{"compound": "cluster of 6 Ru atoms on a single layer of 1T-SnS2", "system": "most stable three-dimensional or standing geometry", "method": "r2SCAN+rVV10", "d_min(Ru-Ru) in the cluster [Å]": 2.35, "d_min(S_surf) [Å]": 2.19, "sum of the Bader charges of the cluster atoms [e]": 1.40, "Hirshfeld-partitioned net spin moment on the supported cluster [μ_B]": 5.3, "cluster adhesion energy referenced to the unrelaxed gas-phase cluster in its supported shape (positive means bound) [eV]": 11.77}
{"compound": "β-Si3N4(0001) with 6.0 NH2 and 6.0 NH per nm²", "system": "band of the bend of NH bonded to two Si (the lower in wavenumber of 2 such; one mode per cell) at the reacting site before the step N-H* + Hf(NMe2)4 → N-Hf(NMe2)3* + HNMe2, 1.5 nm² cell", "method": "GGA-PBEsol", "remark": "not checked against measurements; rough, from few k-points", "integrated IR absorption intensity per cell, summed over both in-plane polarisations [km/mol]": 130}
{"compound": "the Σ59 (553)[1-10] symmetric tilt grain boundary in rock-salt MgO", "method": "HSE", "remark": "from thin grains and few k-points, so it can be tenths of an eV off; the two grains' band edges are offset, which narrows the gap", "computed forbidden gap [eV]": 4.12, "highest occupied level relative to the bulk VBM [eV]": 0.65, "energy of the lowest empty state relative to the bulk conduction-band edge [eV]": -1.14}
{"compound": "non-crystalline Ga-Zn oxide of metal composition Ga:Zn = 2:1", "system": "Ga atom (bonded to 4 O; 3.55 Å from the defect) at an O vacancy holding one H (charge -1; as H on metal; the missing O was bonded to 3 Ga; nearest metals Ga at 1.9 Å, Ga at 1.9 Å, Ga at 2.3 Å, Zn at 3.2 Å and Ga at 3.3 Å)", "method": "LAK on r2SCAN geometries", "remark": "such values missed their lab check; a learned potential made the glass; metals trap two of the electrons, and in HSE06 such forms are almost never as stable as charge +1", "⁷¹Ga quadrupole coupling C_Q (eQV_zz/h) [MHz]": 22.0}
{"compound": "amorphous SiO2 surface model (OH coverage = 4.1 nm⁻²)", "system": "gain peak (mostly the antisymmetric C-H stretch of CH3 bonded to Si) in the infrared difference spectrum (after less before, reacting groups only, field normal to the surface, 20 cm-1 line width) of the step O-H* + SiMe3(OEt) → O-SiMe3* + EtOH, computational cell 1.5 nm² in area", "method": "r2SCAN+rVV10", "remark": "not checked against measurements; one small patch, and a learned potential made the glass; the product may have lower forms", "increase in I_IR per cell, reported as one line of the same peak amplitude [km/mol]": 9.1}
{"compound": "SiH adlayer on the Si-terminated Mo5Si3(110) surface", "system": "slab area 1.01 × 10⁻¹⁴ cm² per cell", "method": "optB88-vdW//rev-vdW-DF2", "remark": "not checked against measurements", "E_f per adsorbate at 12.9 nm⁻² (average, referenced to SiH4(g) and H2(g)) [eV]": -0.06}
{"compound": "neutral Kr atom interacting with a neutral Ta atom in vacuum", "system": "lowest state identified, negative values mean the tantalum end is negative", "method": "scalar-relativistic r2SCAN", "μ at 0.8 Å separation [D]": -2.87, "μ at 0.9 Å separation [D]": -2.10, "μ at 1 Å separation [D]": -1.43, "μ at 1.1 Å separation [D]": -1.66, "μ at 1.2 Å separation [D]": -0.81, "μ at 1.3 Å separation [D]": -0.54}
{"compound": "CH3OH* → CH3O* + H* on Mo(321)", "method": "r2SCAN+rVV10//rev-vdW-DF2", "remark": "not checked against measurements", "energy change of the surface reaction, each species adsorbed on its own [eV]": -1.87}